Computed values

r2SCAN+D4+SOC run on AlB2-type UB2(10-11) slab, d_slab = 11.0 Å finished: calculated band gap E_g = 0.00 eV; vs experimental value: bulk UB2 (P6/mmm): band gap = 0 eV (a metal, no gap)